Calculated properties

compound  space group  system  functional  result
platinum  Fm3̄m, no. 225  Os_Pt at the (111) CTB  r2SCAN  Bader charge of Os at the site nearest the fault plane 0.51 e; d_NN(Os), site closest to fault plane 2.754 Å; QTAIM charge of Os at a site remote from the fault 0.53 e; Os nearest-neighbour distance far from the fault plane 2.741 Å; relaxation volume far from the fault -1.5 Å^3
columbium carbide  Fm3̄m, no. 225  Os diffusion by exchange with a vacancy, on the C sublattice, in a pair with one C vacancy  r2SCAN  Bader atomic charge of osmium in the transition-state configuration -1.06 e; Os magnetic moment at the saddle point 0 μB; relaxation volume ΔV_rel at the transition state 19.2 Å^3; shortest Os-C interatomic distance at the saddle point 2.02 Å; shortest Os-Nb interatomic distance at the saddle point 2.42 Å